Computed values

At the r²SCAN + spin-orbit coupling level, α-B (R-3m) shows a S (undoped, 900 K) of 444 μV/K.

According to r²SCAN and r²SCAN+rVV10, CaAu₂GeS₄ (I222) (remark: signs depend on the cell's orientation) has a r41^el of 1.02 pm/V, a r52^el of 0.84 pm/V and a r63^el of 0.85 pm/V.

According to r²SCAN, SnNbO₄ (Cm) has a spontaneous polarisation of 73.3 μC cm⁻², an upper bound on the polarization switching barrier of 209 meV atom⁻¹, an upper bound on the polar well depth of 108 meV atom⁻¹, an ideal polarisation reversal field (upper limit) of 200 MV/cm and an E_nonpolar − E_polar of 177 meV atom⁻¹.

At the HSE level, NaTmGeO4 (Pnma) shows an ion-clamped dielectric constant of 2.95, a real part of the refractive index of 1.72, a birefringence δ of 0.034, a sub-gap reflectivity R of 0.070 and an electronic polarizability of 8.80 Å³ per formula unit.

At the HSE06 + spin-orbit coupling level, Sr8P5F (I-4) shows a σ/τ (undoped, 900 K) of 0.00015 ×10¹⁸ per Ω m s.

According to r²SCAN, PrTaO₄ (praseodymium orthotantalate) (P2₁/c) (300 K) has a median heat-carrier speed in the least thermally conductive direction of 1.4 km/s and a median lifetime of phonons carrying heat along the worst-conducting direction of 3.3 ps.

According to r²SCAN, LaMg₂NbN₄ (Pmn2₁) (300 K) has a median heat-carrier speed in the least thermally conductive direction of 2.2 km/s and a median lifetime of phonons carrying heat along the worst-conducting direction of 32 ps.

According to r²SCAN + spin-orbit coupling, BaYCuTe₃ (Cmcm) (remark: The undoped crystal's own electrons and holes change the coefficient by 10 μV/K or more up to 10¹⁸ per cm³ at 600 K and up to 10¹⁹ at 900 K, and the second set's often at heavier doping and lower temperature too. Those values hang on the gap, and on giving electrons and holes the same relaxation time. r2SCAN usually makes a gap too narrow. HSE06 gives these bands a gap of 0.90 eV) has an intrinsic σ/τ along the a axis at 300 K of 2e-05 ×10¹⁸ per Ω m s, an intrinsic σ/τ along the a axis at 600 K of 0.016 ×10¹⁸ per Ω m s, an intrinsic σ/τ along the a axis at 900 K of 0.20 ×10¹⁸ per Ω m s, a σb/τ (undoped, 300 K) of 7.2e-06 ×10¹⁸ per Ω m s, a σb/τ (undoped, 600 K) of 0.0066 ×10¹⁸ per Ω m s and a σb/τ (undoped, 900 K) of 0.086 ×10¹⁸ per Ω m s.